We ran r²SCAN on the KTlAu2Te2(11-20) surface in P-3m1, No. 164 (4.7 Å film) and found that its E_vac − E_CBM is 3.42 eV.

When the (11-20) surface of VCo2NiSi5 in P3m1 (5.6 Å film) is calculated with r²SCAN (remark: doubtful: the cells may differ in a second way, such as a distortion that only some of them made, so their differences needn't come from the stated change), the work function is 4.84 eV.

We ran HSE on N_{O} (site 3 of 9) in La3YSc2O9 in Cm, No. 8 (1 in 27) and found that its calculated highest occupied to lowest unoccupied eigenvalue gap is 2.489 eV, its total spin magnetic moment of the cell is 1 μ_B and its maximum spin magnetic moment on a single atom is 0.721 μ_B.

When Cr_{Mg} in wurtzite MgSe (1 in 24) is calculated with DFT-LDA, the total spin magnetic moment of the cell is 4 μ_B and the maximum spin magnetic moment on a single atom is 3.692 μ_B.

When neutral Va_{Cu} in Ti2MnRh2CuGa2 in P-4m2, No. 115 (32-atom cell) is calculated with HSE12, the electronic DOS in a window of about ±0.4 eV centered on the Fermi energy is 0.222 states/eV per atom.

When Pd_{Pt} in Fe3Pt in Pm-3n, No. 223 (1 in 8) is calculated with r²SCAN, the electronic DOS in a window of about ±0.4 eV centered on the Fermi energy is 0.510 states/eV per atom, the spin polarization around the Fermi energy is -50.66 %, the total spin magnetic moment of the cell is 72.92 μ_B and the maximum spin magnetic moment on a single atom is 2.957 μ_B.

We ran r²SCAN on a neutral Ru-on-W antisite in TiNbWRu in Pmmm (32-atom cell) and found that its average outward breathing displacement of the defect's nearest neighbours is -0.015 angstrom and its maximum host-atom displacement is 0.028 angstrom.

We ran DFT-LDA on Cl substituting for S in Mg2Cd2STe3 in Pm (1 in 4) and found that its calculated largest energy gap near the Fermi level is 0.841 eV and its calculated highest occupied to lowest unoccupied eigenvalue gap is 0.000 eV.